DFT results

With DFT (r2SCAN), we obtain for AgLa4Te3 (space group P2/c) a bulk elastic modulus of 54 GPa.
Calculations on TiMn8Ni9Al18 (space group C2/m) with DFT (r2SCAN) yield a magnetization M of 0.62 μB/atom.
Calculations on a (1 1 -1)-oriented surface of InRh2La2 (space group C2/c) with DFT (r2SCAN) yield an electron work function of 3.14 eV.
Calculations on CaSiO3 perovskite (space group I4/mcm) with hybrid DFT (HSE06) yield a magnetization M of 0.00 μB/atom.
With DFT (r2SCAN), we obtain for ErB2C2 (space group P4/mbm) a crystallographic density D_x of 7.14 g/cc, a formation energy ΔE_cp relative to the most competing phases of -25 meV per atom and an electronic DOS g(E_F) of 0.17 per eV per atom.
With optB88-vdW, we obtain for 1T-TiTe2 (space group P-3m1) a formation energy from the elements of -0.72 eV atom⁻¹. In the lab, it shows a formation enthalpy of -50.9 kcal/mol.
With DFT (r2SCAN), we obtain for WMoNiP3 (space group C2/m) a formation energy from the elements of -0.50 eV atom⁻¹.
With G0W0 with spin-orbit coupling, we obtain for Ag2SiF6 (space group P-3m1) a calculated band gap of 6.02 eV.
Calculations on the point defect Co_i in Ta4BTe8 (space group Pbam) with r2SCAN+rVV10 yield an interstitial cobalt binding energy of -0.48 eV, a volume occupied by a single inserted Co atom of 3.1 Å3 and a net cell magnetic moment change ΔM for one added Co atom of 1.16 μB.
With r2SCAN+rVV10, we obtain for C2O3F2 (space group P212121) a self-trapped hole (STH) level above E_v of 2.77 eV and a self-trapping energy of the hole polaron of 1.158 eV.
With DFT (r2SCAN), we obtain for MgSrSi2 (space group Pnma) a formation energy E_f of the most favorable swap defect between two different elements of 2.00 eV.
Calculations on PdP2 (space group C2/c) with DFT (r2SCAN) yield a G-modulus of 66 GPa and an E of 167 GPa.
With DFT (r2SCAN), we obtain for SnAg2SrS4 (space group I222) an ε_elec from r2SCAN of 6.24.
Calculations on the (100) surface of Y5Tl2Te2 (space group Cmce) with DFT (r2SCAN) yield a surface energy per unit area of 0.48 J m-2.
Calculations on a (01-12)-oriented surface of Sn3Ag3Se8 (space group R-3m) with r2SCAN+rVV10 yield a surface energy per unit area of 0.40 J m-2.
Calculations on In16Sr15BaO40 (space group P1) with r2SCANh yield a magnetization M of 0.00 μB/atom.